Q: What does RPBE ΔSCF on r²SCAN+rVV10 geometries give for a C atom (bonded to 2 H and 2 C) of intact adsorbed EtCOOH on Ru(0001)-(2×2) with 0.25 ML of O in hcp sites (coverage 0.99 per nm²) (remark: not checked against measurements; the hole is probably overscreened in this small cell)?
A: The core-level C 1s binding-energy shift (relative to C bonded to 2 H and 2 C in gaseous EtCOOH, after adding the adsorbate-free surface's work function) is -0.64 eV.

Q: What does r²SCAN ΔSCF on r²SCAN+rVV10 geometries give for a C atom (in C6H17N2OZr; bonded to 3 H and N; C-N 1.45 Å) of the adsorbed product of the step O-Zr(NEtMe)3* + H2O → O-Zr(NEtMe)2(OH)* + HNEtMe (earlier: Zr(NEtMe)4 binds at O-H and loses NEtMe as HNEtMe) on (101) face of alpha-cristobalite SiO2 carrying 4.9 hydroxyls per square nanometre as single silanols (coverage 0.61 per nm²) (remark: not checked against measurements; the product may have lower forms)?
A: The ΔBE(C 1s) vs. C bonded to 3 H and N in Zr(NEtMe)4(g) is 0.41 eV, the initial-state part of the C 1s shift (relative to C bonded to 3 H and N in gaseous Zr(NEtMe)4) is 0.73 eV and the final-state (screening) part of the C 1s shift (relative to C bonded to 3 H and N in gaseous Zr(NEtMe)4) is -0.32 eV.

Q: What does r²SCAN ΔSCF on r²SCAN+rVV10 geometries give for a C atom (bonded to H and 2 C) of intact adsorbed hexafluoroacetylacetone (enol) on clean TiN(100) (coverage 0.86 per nm²) (remark: not checked against measurements; at best metastable, as a reacted form is lower)?
A: The core-level C 1s binding-energy shift (relative to C bonded to H and 2 C in gaseous Hhfac, after adding the adsorbate-free surface's work function) is -4.21 eV, the initial-state part of the C 1s shift (relative to C bonded to H and 2 C in gaseous Hhfac, after adding the adsorbate-free surface's work function) is -1.51 eV and the final-state (screening) part of the C 1s shift (relative to C bonded to H and 2 C in gaseous Hhfac, after adding the adsorbate-free surface's work function) is -2.70 eV.

Q: What does r²SCAN ΔSCF on r²SCAN+rVV10 geometries give for a C atom (in C2H6Al; bonded to 3 H and Al; one of 2 alike) of reacted AlMe3 (split into C2H6Al (on O) and CH3 (on Mo)) on O(2×1)/Mo(110) with threefold-hollow adsorption at θ_O = 0.5 (coverage 0.89 per nm²) (remark: not checked against measurements; other products may be lower)?
A: The C 1s core-level shift (CLS) referenced to C coordinated by 3 H and Al in the free AlMe3 molecule, aligned to the vacuum level by adding the adsorbate-free surface's work function is -1.11 eV, the initial-state part of the C 1s shift (relative to C bonded to 3 H and Al in gaseous AlMe3, after adding the adsorbate-free surface's work function) is 0.55 eV and the final-state (screening) part of the C 1s shift (relative to C bonded to 3 H and Al in gaseous AlMe3, after adding the adsorbate-free surface's work function) is -1.66 eV.

Q: What does r²SCAN ΔSCF on r²SCAN+rVV10 geometries give for a C atom (bonded to 2 H and 2 C; level with the adsorbate-free surface's top heavy atom) of intact adsorbed BuSH on amorphous HfO2 with 6.7 OH groups/nm² (coverage 0.84 per nm²) (remark: not checked against measurements; one small patch, and a learned potential made the glass)?
A: The core-level C 1s binding-energy shift (relative to C bonded to 2 H and 2 C in gaseous BuSH, 1.52 and 1.53 Å from its heavy neighbours) is -1.33 eV, the initial-state part of the C 1s shift (relative to C bonded to 2 H and 2 C in gaseous BuSH, 1.52 and 1.53 Å from its heavy neighbours) is -0.23 eV and the final-state (screening) part of the C 1s shift (relative to C bonded to 2 H and 2 C in gaseous BuSH, 1.52 and 1.53 Å from its heavy neighbours) is -1.10 eV.

Q: What does PBEsol ΔSCF on r²SCAN+rVV10 geometries give for a C atom (in a molecule with no bond to the surface; bonded to 3 H and N; one of 2 alike) of intact adsorbed SiMe3(NMe2) on Si(100)-(2×1), with one OH and one H on each dimer, and every OH on the same side of the row (coverage 0.85 per nm²) (remark: not checked against measurements)?
A: The C 1s binding energy shift vs. C bound to 3 H and N in gas-phase DMATMS is -0.84 eV.

Task: estimate the r²SCAN ΔSCF on r²SCAN+rVV10 geometries result for a C atom (in C9H17N2Zr; bonded to 3 H and N; one of 4 alike) of the adsorbed product of the step O-H* + ZrCp(NMe2)3 → O-Zr(C5H5)(NMe2)2* + HNMe2 on hydroxylated α-Al2O3(0001) surface with 15.3 bridging OH groups per nm² (coverage 0.73 per nm²) (remark: not checked against measurements; the product may have lower forms).
Answer: C 1s BE shift vs. C bonded to 3 H and N in ZrCp(NMe2)3(g) -1.53 eV, initial-state part of the C 1s shift (relative to C bonded to 3 H and N in gaseous ZrCp(NMe2)3) -0.71 eV and final-state (screening) part of the C 1s shift (relative to C bonded to 3 H and N in gaseous ZrCp(NMe2)3) -0.82 eV

Q: What does PBEsol ΔSCF on r²SCAN+rVV10 geometries give for a C atom (bonded to 3 H and C; C-C 1.51 Å) of intact adsorbed acetylacetone (enol) on adsorbate-free Ir(111) (coverage 0.98 per nm²) (remark: not checked against measurements)?
A: The core-level C 1s binding-energy shift (relative to C bonded to 3 H and C in gaseous Hacac, 1.50 Å from its heavy neighbour, after adding the adsorbate-free surface's work function) is -1.15 eV.

Q: What does r²SCAN ΔSCF on r²SCAN+rVV10 geometries give for a C atom (bonded to H, 2 C and Pt; one of 3 alike) of intact adsorbed Pt(MeCp)Me3 on bare amorphous InGaZnO4 (coverage 0.86 per nm²) (remark: not checked against measurements; one small patch, and a learned potential made the glass)?
A: The core-level C 1s binding-energy shift (relative to C bonded to H, 2 C and Pt in gaseous Pt(MeCp)Me3, 1.42, 1.43 and 2.33 Å from its heavy neighbours) is 0.74 eV, the initial-state part of the C 1s shift (relative to C bonded to H, 2 C and Pt in gaseous Pt(MeCp)Me3, 1.42, 1.43 and 2.33 Å from its heavy neighbours) is 1.77 eV and the final-state (screening) part of the C 1s shift (relative to C bonded to H, 2 C and Pt in gaseous Pt(MeCp)Me3, 1.42, 1.43 and 2.33 Å from its heavy neighbours) is -1.03 eV.

Task: estimate the HSE06 ΔSCF on r²SCAN+rVV10 geometries result for a C atom (in C9H24HfN3; bonded to 3 H and N; C-N 1.45 Å) of the adsorbed product of the step N-H* + Hf(NEtMe)4 → N-Hf(NEtMe)3* + HNEtMe on β-Si3N4(0001) surface with 6.0 NH2 and 6.0 NH groups per nm² (coverage 0.67 per nm²) (remark: not checked against measurements; the product may have lower forms).
Answer: C 1s binding energy shift vs. C bound to 3 H and N in gaseous TEMAH -1.25 eV

Q: What does r²SCAN ΔSCF on r²SCAN+rVV10 geometries give for a C atom (bonded to 3 H and Al; one of 3 alike) of intact adsorbed AlMe3 on AlN(0001) slab with a mixed top termination of 75% Al–NH2 and 25% Al–NH3 (coverage 1.00 per nm²) (remark: not checked against measurements; the slab has an unscreened polarization field)?
A: The shift in C 1s binding energy from that of C bonded to 3 H and Al in gaseous trimethylaluminum (TMA) is -2.44 eV, the initial-state contribution to the C 1s core-level shift relative to C bonded to 3 H and Al in gas-phase AlMe3 is -1.31 eV and the final-state (screening) part of the C 1s shift (relative to C bonded to 3 H and Al in gaseous AlMe3) is -1.13 eV.

Task: estimate the r²SCAN ΔSCF on r²SCAN+rVV10 geometries result for a C atom (bonded to 3 H and Al) of intact adsorbed AlMe3 on bare RuAl(110) (coverage 1.00 per nm²) (remark: not checked against measurements).
Answer: C 1s core-level shift (CLS) referenced to C coordinated by 3 H and Al in the free AlMe3 molecule, aligned to the vacuum level by adding the adsorbate-free surface's work function -1.54 eV, initial-state part of the C 1s shift (relative to C bonded to 3 H and Al in gaseous AlMe3, after adding the adsorbate-free surface's work function) 0.41 eV and final-state (screening) part of the C 1s shift (relative to C bonded to 3 H and Al in gaseous AlMe3, after adding the adsorbate-free surface's work function) -1.95 eV

Task: estimate the r²SCAN ΔSCF on r²SCAN+rVV10 geometries result for a C atom (in C5H5; bonded to H and 2 C, and to Rh of the surface; one of 5 alike) of the adsorbed product of the step RuCp2 → Ru(C5H5)* + C5H5* on bare Rh(111) (coverage 1.01 per nm²) (remark: not checked against measurements; the product may have lower forms).
Answer: work-function-corrected C 1s BE shift (adsorbate-free surface Φ added) relative to C bonded to H, 2 C and Ru in gas-phase Ru(C5H5)2 -0.74 eV, initial-state part of the C 1s shift (relative to C bonded to H, 2 C and Ru in gaseous RuCp2, after adding the adsorbate-free surface's work function) 1.75 eV and final-state (screening) part of the C 1s shift (relative to C bonded to H, 2 C and Ru in gaseous RuCp2, after adding the adsorbate-free surface's work function) -2.49 eV

Task: estimate the PBEsol ΔSCF on r²SCAN geometries result for the tungsten interstitial (W_i) in 4H-SiC (4H polytype, charge 0, atom: C with 4 Si at 1.87 to 2.02 Å and 1 W at 2.33 Å, 2.3 Å from the defect) (remark: such values missed their lab check).
Answer: C 1s XPS chemical shift vs. the equivalent site in the defect-free crystal 0.46 eV and C 1s binding energy minus its site-averaged value in the defect-free lattice 0.49 eV